DFT results

1. ordered Ta0.5Nb0.5As2 (#8), +3% [001] uniaxial strain: MACE-MPA-0 (machine-learned potential) atomic volume 18.4 Å³ per atom
2. NbRh2Sn (I4/mmm): PET-OMat-S (machine-learned potential) maximum zone-centre phonon frequency ω_max of the modelled cell 237.2 cm^-1
3. anatase TiO2 (I41/amd), +1.5% uniaxial strain along [110]: HSE06 calculated minimum direct band gap 3.923 eV [measured: unstrained TiO2 (anatase, I41/amd): smallest direct gap 3.5 eV]
4. Hf2TiRu3Fe3Si3 (#44): r2SCAN lowest optical phonon frequency at Γ (imaginary shown as negative) 124.5 cm^-1
5. AgSbO2 (#62): PBEsol direction-averaged hole mass m_h (harmonic mean) 0.960 m_e, Voigt–Reuss–Hill shear modulus 10.73 GPa, isotropic Young's modulus in the Voigt–Reuss–Hill (VRH) scheme 27.84 GPa, Poisson's ratio (Voigt–Reuss–Hill average) 0.298, polycrystalline longitudinal elastic wave velocity v_l 2.378 km s⁻¹
6. CaHfP (#129): PET-MAD-S 1.6 (machine-learned potential) bulk modulus B 81 GPa
7. Sr2LaTaO6 (R-3): PBEsol low-frequency dielectric constant 42.3 [measured: Sr(La0.5Ta0.5)O3 (alloy, P21/c): static permittivity 27.1 (ceramic, at 8.4 GHz)]
8. HfVO4 (#109): PET-OMat-S (machine-learned potential) lowest optical phonon frequency at Γ (imaginary shown as negative) 92.27 cm^-1
9. FeSi-type RuSi (#198), uniaxially strained by +3% along [001], zero transverse strain: CHGNet 0.3.0 (machine-learned potential) lowest optical phonon frequency at Γ (imaginary shown as negative) 62.77 cm^-1
10. CaZnSn (P63mc), at 0.5 GPa: LDA lowest optical phonon frequency at Γ (imaginary shown as negative) 93.26 cm^-1
11. Ta2VCo (#71): HSE06 density of states N(E) averaged over approximately E_F ± 0.4 eV 0.659 states/eV per atom, spin polarisation near the Fermi level -45.21 %, highest spin moment of any atom 1.979 μ_B
12. Mg2SiO4 (Fd-3m), +3% uniaxial strain along [111]: PET-MAD-S 1.6 (machine-learned potential) mean κ_lat (T = 300 K) 22.68 W/(m·K), κ_L perpendicular to c at room temperature 22.91 W/(m·K), κ_L along the c axis at room temperature 22.22 W/(m·K), average lattice thermal conductivity of the isotopically pure crystal at room temperature 23.22 W/(m·K) [measured: unstrained Mg2SiO4 (forsterite, Pnma): thermal conductivity 5.12 W/(m K) (average over directions), thermal conductivity 5.03 W/(m K) (293 K), thermal conductivity 3 W/(m K) (ceramic, approximate typical value)]